Simulation summary

We ran LDA on the (311) face of ScRh$_{3}$ (Pm$\bar{3}$m) (5.8 Å thin film) and found that its work function is 4.05 eV. When Ag substituting for Ti (site 2 of 3) in Ti3TaAl2C2 (P3m1) (1 in 12) is calculated with HSEsol, the density of states within about 0.4 eV of the Fermi level is 0.371 states/eV per atom. When an Al-on-Zn substitution ($\mathrm{Al_{Zn}}$) in LaZnC (C2/m) (1 out of 8) is calculated with r²SCAN, the lattice constant a is 7.758 Å, the lattice constant b is 4.017 Å, the lattice constant c is 8.154 Å, the mean distance from the doped site to its 3 nearest neighbours is 2.472 Å and the change in volume per atom is 0.759 %. When V substituting for W in WMoSTe3 (Cm) (1 in 4) is calculated with r²SCAN (remark: doubtful: the moment doesn't fit the electron count, so bands are partly filled on this k-mesh), the net spin moment of the cell is 0.556 μB and the largest spin moment on one atom is 0.374 μB. When neutral H at an interstitial site ($\mathrm{H_{i}}$) in Zr$_{2}$TiC$_{3}$ (I4/mmm) (supercell size: 30 atoms) is calculated with r2SCAN+SOC, the density of states within about 0.4 eV of the Fermi level is 0.154 states/eV per atom. We ran r2SCAN+SOC on the (101) surface of Ba5CaMg4 (P4/mmm) (12.6 Å film) (remark: doubtful: it includes the strain energy of another functional's geometry) and found that its surface energy is 0.50 J/m2. We ran HSE on the (100) face of SrCaZnP$_{2}$ (Cmc2$_{1}$) (8.2 Å thin film) and found that its ionization energy is 3.98 eV. When the (11-20) surface of LiCaSn (P-6m2) (9.7 Å film) is calculated with GGA-PBEsol, the work function is 3.50 eV. When a (11$\bar{2}$0) surface slab of Mg$_{4}$Pt$_{2}$GaGe (≈11-Å-thick layer with the outermost Mg substituted by Hg, indices in the ordered crystal's lattice basis) is calculated with HISS, the work function is 4.61 eV. We ran BLYP on the (110) surface of RhZn (Pm-3m) (18.9 Å film) (remark: doubtful: it includes the strain energy of another functional's geometry) and found that its surface energy is 1.30 J/m2. We ran GGA-PBEsol on PtCo$_{4}$Ni$_{3}$ (Pmm2) and found that its net magnetic moment is 1.13 μB/atom. When Ga4Al2PBi3Sb2 (P1) is calculated with PET-OMat-S (machine-learned potential), the formation energy is -0.05 eV/atom. When the (100) face of Tl$_{2}$ZnSnSe$_{4}$ (I$\bar{4}$2m) (12.0 Å thin film) is calculated with GGA-PBEsol, the computed smallest direct gap is 0.632 eV. We ran SOGGA on Zr substituting for Pd in L12 Pd3Sn (Pm-3m) (1 in 24) (remark: doubtful: it includes the strain energy of another functional's geometry) and found that its substitution energy is -0.48 eV. We ran GAM on LaZnSi (P$\bar{6}$m2) and found that its computed band gap is 0.00 eV. When the (10$\bar{1}$0) face of AsTe$_{2}$ (P$\bar{3}$m1) (14.3 Å thin film) is calculated with HISS, the work function is 4.79 eV. We ran BEEF-vdW on Sc$_{8}$AlInBi$_{2}$N$_{4}$ (Imm2) and found that its density of states within about 0.4 eV of the Fermi level is 0.496 states/eV per atom. When the (11$\bar{2}$0) face of MgCo$_{4}$Ga$_{3}$ (R$\bar{3}$m) (6.1 Å thin film) is calculated with HISS, the density of states within about 0.2 eV of the Fermi level is 0.230 states/eV per atom, the spin polarisation near the Fermi level is 34.82 % and the largest spin moment on one atom is 1.803 μB. We ran r2SCAN+SOC on the (001) face of Ba$_{3}$Au$_{2}$Ge$_{4}$ (C2/m) (9.0 Å thin film) and found that its density of states within about 0.2 eV of the Fermi level is 0.636 states/eV per atom. We ran r²SCAN on a (10-11) film of Y4Rh2Au (about 12 Å thick (on the ordered crystal's own axes), with La for the outermost Y) and found that its work function is 2.48 eV. We ran HSE on a neutral S-site vacancy ($\mathrm{V_{S}}$) (site 4 of 7) in CdZn$_{7}$S$_{7}$Se (P3m1) (supercell size: 48 atoms) and found that its mean outward shift of the defect site's first shell of neighbours is -0.257 Å and its largest shift of a host atom is 0.524 Å. We ran GGA-PBEsol on the (100) surface of Fe3Pt4Ni2 (C2/m) (7.8 Å film) and found that its density of states within about 0.2 eV of the Fermi level is 1.079 states/eV per atom. We ran GGA-PBEsol on a neutral Na-on-Hg antisite in NaHgF3 (R3c) (40-atom cell, from the pure elements) (remark: doubtful) and found that its formation energy is -1.77 eV. When the (0001) face of MgAg$_{4}$Al$_{2}$ (R$\bar{3}$m) (13.9 Å thin film) is calculated with HSE (remark: doubtful), the work function is 3.72 eV. We ran r²SCAN on the (10-10) surface of Ti3Co2Al3 (P-62m) (5.8 Å film) and found that its mean distance to the nearest neighbour is 2.424 Å, its distance between the film's outermost nuclei is 4.556 Å and its shortest distance between two atoms is 2.303 Å. We ran r²SCAN on an ultrathin sheet of AsP$_{5}$ (remark: doubtful) and found that its electron affinity is 4.14 eV. We ran SOGGA on ZrScPd$_{16}$ (C2/m) and found that its density of states within about 0.4 eV of the Fermi level is 0.945 states/eV per atom and its energy of mixing from ScPd8 and ZrPd8 in the I4/mmm structure is -0.091 meV/atom. We ran MS0 on a Pb-on-Bi substitution ($\mathrm{Pb_{Bi}}$) in trirutile MgBi$_{2}$O$_{6}$ (6.25% Pb doping) (remark: doubtful: the moment doesn't fit the electron count, so bands are partly filled on this k-mesh) and found that its net spin moment of the cell is 0.747 μB and its largest spin moment on one atom is 0.075 μB. We ran HISS on Co$_{2}$Te$_{2}$ClBr (Pmm2) and found that its computed band gap is 0.00 eV. We ran r2SCAN+rVV10 on a neutral Se-site vacancy ($\mathrm{V_{Se}}$) (site 1 of 2) in Cd$_{2}$SSe (I2$_{1}$2$_{1}$2$_{1}$) (32-atom simulation cell, with respect to the elemental phases) (remark: doubtful: it includes the strain energy of another functional's geometry) and found that its formation energy is 3.14 eV. We ran HSE on the (110) face of VNi$_{5}$ (C2/m) (6.3 Å thin film) and found that its computed band gap is 0.00 eV. We ran r²SCAN on TiPt$_{6}$Ga (P4/mmm) and found that its volume is 15.0 Å³/atom.